Within LDA+U, CsK2MnO4 [I-42m] is found to have a net magnetic moment μ of 0.25 μ_B/atom.